Computed values

compound  symmetry  functional  remark  result
CaSr$_2$SbBr$_3$  P4/mmm  r2SCAN+D4  -  hole eff. mass (directional harmonic avg.) 0.354 mₑ
Cu$_2$YLaO$_2$Te$_2$  P4mm  TASK  -  hole eff. mass (directional harmonic avg.) 0.496 mₑ
SrGeTa$_2$O$_8$  C2/m  DFT-PBEsol  doubtful: two programs disagree under PBEsol  hole eff. mass (directional harmonic avg.) 1.697 mₑ
Mg$_2$Ge$_2$P$_3$Bi  C2  DFT-PBEsol  -  hole eff. mass (directional harmonic avg.) 0.198 mₑ; isotropic shear modulus μ (Hill approximation) 23.47 GPa; Young's modulus (Voigt–Reuss–Hill average) 61.61 GPa; highest Γ-point phonon frequency of the simulation cell 366.6 1/cm; Poisson's ratio (Voigt–Reuss–Hill average) 0.312; aggregate compressional wave velocity V$_P$ 4.504 km s⁻¹
NbAlO$_4$  I-4m2  DFT (r2SCAN)  -  hole eff. mass (directional harmonic avg.) 2.850 mₑ
RbNa2CuO2  I4/mmm  optB88-vdW  doubtful  hole eff. mass (directional harmonic avg.) 2.613 mₑ
Cs2AcLaSe2S2  P2/m  DFT-PBEsol  -  hole eff. mass (directional harmonic avg.) 0.602 mₑ; isotropic shear modulus μ (Hill approximation) 19.26 GPa; Young's modulus (Voigt–Reuss–Hill average) 48.91 GPa; highest Γ-point phonon frequency of the simulation cell 216.3 1/cm; E$_{mix}$ (ref. Cs$_2$AcLaS$_4$ and Cs$_2$AcLaSe$_4$, both P2/m) 12.61 meV/atom; Poisson's ratio (Voigt–Reuss–Hill average) 0.270
Al5NP4  R3m  DFT (r2SCAN)  -  hole eff. mass (directional harmonic avg.) 0.415 mₑ